orthorhombic InCuSrS₃ (space group Cmcm), I_S center (5-fold site), 1 of 18 replaced / r2SCAN meta-GGA / cell parameter a: 3.920 Å / lattice parameter b: 12.87 Å / unit cell dimension c: 10.28 Å / mean separation between the doped site and its nearest neighbour (NN): 2.921 Å / relative change in volume per atom: 3.616 %
hexagonal PdLaP (space group P6₃/mmc), Ca_La center, 1 of 8 replaced / vdW-DF-cx (remark: doubtful) / density of states N(E) averaged over approximately E_F ± 0.4 eV: 0.214 states/eV per atom
(110)-oriented tetragonal AgZr₄Hf surface (space group P4/mmm), 4.4 Å slab / r2SCAN+rVV10 / specific surface energy: 1.7 J m⁻²
(010)-oriented monoclinic CdAg₂SiSSe₃ surface (space group Cm), 8.2 Å slab / HISS / valence band maximum below the vacuum level: 6.7 eV
tetragonal Al₅GaAg (space group P4/mmm), V_Ag⁰ center, relative to the pure elements, supercell of 28 atoms / SevenNet-l3i5 (machine-learned potential) / defect formation energy: 0.8 eV
(112̄0)-oriented rhombohedral Cu₂PtRh surface (space group R3m), 5.3 Å slab / DFT (PBEsol) / density of states N(E) averaged over approximately E_F ± 0.2 eV: 1.228 states/eV per atom
triclinic RhRb₃F₆ (space group P1̄), V_Rb⁰ center (6-fold site), 30-atom supercell / DD-RSH-CAM / calculated energy of the lowest unoccupied state relative to the highest occupied state: 3.942 eV / total magnetization of the cell: 1 μ_B / highest spin moment of any atom: 0.828 μ_B
cubic Ag₇Cu₅Ti₄ (space group P4̄3m) / DFT (PBEsol) / volume: 15 Å3/atom
CaZnSi2N4 (space group I-4) / WC (remark: doubtful) / hole effective mass (harmonic mean over directions): 3.192 m₀
(010)-oriented orthorhombic Ga₅Co₂La surface (space group Immm), 13.7 Å slab / DFT (PBEsol) / E_vac − E_F: 4.0 eV
trigonal TaSi₂ (tantalum disilicide) (space group P3₂12), Fe_Ta center, 1 of 9 replaced / DFT (PBEsol) / density of states N(E) averaged over approximately E_F ± 0.4 eV: 0.321 states/eV per atom
Y4Rh2Au (space group R-3m), (10-11) surface, 12.4 Å film / optB88-vdW / E_vac − E_F: 2.4 eV
rhombohedral AlAg₆ (space group R3̄) / HSE06 hybrid DFT / density of states N(E) averaged over approximately E_F ± 0.4 eV: 0.240 states/eV per atom
NiPt, (001) film, about 8 Å thick, with Ru for the outermost Ni / GAM (remark: doubtful) / E_vac − E_F: 5.0 eV
cation-ordered rock-salt lithium orthoniobate, P_O center (next to 5 Li and 1 Nb), 1 of 16 replaced / DFT (PBEsol) / total magnetization of the cell: 1 μ_B / highest spin moment of any atom: 0.424 μ_B
monoclinic CuF₃ (copper(III) fluoride) (space group C2/m), 2D sheet, 2L / r2SCAN+D3(BJ) / magnetization M: 0.5 μ_B/atom
Al3Ga2N3As2 (space group C2) / DFT-LDA (remark: doubtful) / hole effective mass (harmonic mean over directions): 2.191 m₀
(110)-oriented half-Heusler lithium zinc arsenide surface, 12.5 Å slab / HSE06 hybrid DFT / electron affinity (EA): 2.8 eV
tetragonal SrTeO₄ (strontium tellurate) (space group I4₁/a), Oᵢ⁰ center, 24-atom supercell / HSEsol / calculated widest gap in the density of states around E_F: 2.791 eV / calculated energy of the lowest unoccupied state relative to the highest occupied state: 2.791 eV
(010)-oriented orthorhombic GaPdCaSr surface (space group Amm2), 10.9 Å slab / PET-OMat-S (machine-learned potential) / specific surface energy: 0.6 J m⁻²
tetragonal Pt₂IrMn (space group P4/mmm), Mn_Ir⁰ center, relative to the pure elements, supercell of 32 atoms / r2SCAN meta-GGA (remark: doubtful: the run may have ended in a false, metastable or unconverged electronic or spin state) / defect formation energy: -1.0 eV
monoclinic PbK₂SeTe (space group P2₁/m) / DD-r2SCANH / calculated E_g: 2.1 eV
cubic Hg₄Po₃Te (space group Pm3̄m) / DFT (PBEsol) / volume: 29 Å3/atom
monoclinic Bi₄Sb₂Se₄Te₅ (space group Cm) / HSE06+D3 / calculated direct band gap: 0.726 eV